{"compound": "thermal ALD of TiSi2 on Si-terminated C54-TiSi2(111) from TiCpCl3, then SiH4, then H2", "system": "doses: 10 Pa for 2 s then 100 Pa for 10 s then 100 Pa for 10 s, with 5 s purges", "method": "a mean-field microkinetic model on rev-vdW-DF2 (worse than guessing on published processes)", "remark": "this model missed its lab check; the model has no sink for the precursor's carbon, so any that stays limits growth; saturation is unsure, as dense layers rebuild the surface; no growth of TiSi2, with solid SiC favoured; that may be false, as this functional puts deposition too far uphill; not yet steady", "net number of Si atoms deposited per unit area per cycle at 300 °C [atoms/nm²]": 0.020, "net number of Ti atoms deposited per unit area per cycle at 300 °C [atoms/nm²]": 0.0098}